Computed values

formula	space group	measured	functional	shear modulus [GPa]	tensile modulus [GPa]
BaPbAl4O2(BO3)4	P-1, No. 2	-	r2SCAN	27	70
Ti-V-Ru-Ag compound TiV4RuAg2	P4/nmm, No. 129	-	PBEsol	54	146
Y8Ge5Sb	I-4, No. 82	-	r2SCAN+rVV10	43	108
Be2SnSiP4	Pmn21, No. 31	-	r2SCAN+rVV10	63	154
CuOsO4 (copper osmium oxide)	P2/c, No. 13	-	r2SCAN	53	141
Pd4Hg2SbTe2	P63/mmc, No. 194	-	r2SCAN	22	61
NaLi3Mg4Sb4O16	C2, No. 5	-	r2SCAN	54	140
AlN (aluminum nitride)	Pbam, No. 55	AlN (P63mc): shear modulus = 126 GPa (ceramic, hot-pressed); AlN (phase not stated): Young's modulus = 320 GPa (ceramic, density 3.0 g/cm3)	r2SCAN	123	306
Cr3SnN (chromium tin nitride)	P-4m2, No. 115	-	r2SCAN	45	119
MgMo2O5 (magnesium molybdenum oxide)	Cmcm, No. 63	-	r2SCAN+U	60	160
Gd4PdGa12	Im-3m	-	r2SCAN	59	144
Ca10CoCr9O38(O2)	P1, No. 1	-	r2SCAN+U	28	74
NaLiBe3O4 (sodium lithium beryllium oxide)	C2/m, No. 12	-	r2SCAN	51	129
α-Na3SbS4	-	-	r2SCAN+rVV10	11	28
BaSiBO4F	P21/c, No. 14	-	r2SCAN	30	80
RbNbTe2 (rubidium niobium telluride)	P63/mmc, No. 194	-	r2SCAN+rVV10	31	76
TiVMoN3 (titanium vanadium molybdenum nitride)	R3, No. 146	-	r2SCAN	258	619
Li18Cd11Sn9AsHS39	P1, No. 1	-	r2SCAN	15	40
HfWC2 (hafnium tungsten carbide)	P63/mmc, No. 194	-	r2SCAN	224	546
Ta-Co-Ir compound TaCo2Ir	I4/mmm, No. 139	-	r2SCAN	125	319
CsB4H	I4/mmm, No. 139	-	r2SCAN+rVV10	30	77
Ta6Nb3Hg3N4 (tantalum niobium mercury nitride)	P-31m, No. 162	-	PBEsol	88	232
CaMgCl4	P2/m	-	r2SCAN+rVV10	19	47
Mg3FeSi4O12	Pm, No. 6	-	r2SCAN+U	171	420